Simulation summary

formula & case & method & remark & free energy of reaction ΔGr (T = 25 °C) [kJ/mol] \\
\hline
reaction of H2O with GeCl(OH)3 in water to give HCl and Ge(OH)4 & purely implicit solvation in pure water, undissociated molecules at 1 M & ωB97M-V/C-PCM//B3LYP-D4 & checked against only a few measurements & 21.9 \\